## La5RhBi2 (101) surface in Pnma
r²SCAN+rVV10 results
γ_surf: 0.92 J m-2

## Y3GaO6 (110) surface in Cmc21
r²SCAN+rVV10 results
γ_surf: 1.32 J m-2

## chalcopyrite ZnGeSb2 (213) surface
r²SCAN results
remark: may be polar
γ_surf: 0.65 J m-2

## Sr24Hf6O35Te (110) surface in P1
r²SCAN results
γ_surf: 0.83 J m-2

## Mn3Pd5Sn2 (01-12) surface in R-3m
r²SCAN results
γ_surf: 1.33 J m-2

## TiNiZn2 (210) surface in F-43m, no spin
r²SCAN results
γ_surf: 1.94 J m-2

## Ca16CrSi7O32 (010) surface in P1
r²SCAN results
γ_surf: 0.98 J m-2

## Nb48Si15As (110) surface in P1
r²SCAN results
γ_surf: 2.17 J m-2

## Ca16Ge16PN31 (110) surface in C2
r²SCAN results
remark: may be polar
γ_surf: 1.67 J m-2

## TiV4W (310) surface in C2/m
r²SCAN results
γ_surf: 2.49 J m-2

## SrZrF6 (201) surface in Cmme
r²SCAN results
γ_surf: 0.46 J m-2

## Dy3Ag6Sn5 (010) surface in Immm
r²SCAN+rVV10 results
remark: perhaps lowered by a distortion
γ_surf: 1.10 J m-2

## Ni3Sn in P63/mmc, (11-20) surface, no spin
r²SCAN results
γ_surf: 1.74 J m-2

## Fe3Co (210) surface in P4/mmm
r²SCAN results
γ_surf: 2.77 J m-2

## ScNbNi2Sn2 (01-12) surface in R3m, no spin
r²SCAN+rVV10 results
γ_surf: 2.04 J m-2

## La3PBr3 in I4132, (100) surface
r²SCAN results
γ_surf: 0.47 J m-2